Computed values

| Compound | Symmetry | Method | Remark | ΔE vs. Pmc21 order [meV atom⁻¹] |
|---|---|---|---|---|
| MgZnSe2 | Cm | WC | doubtful: it includes the strain energy of another functional's geometry | 6.445 |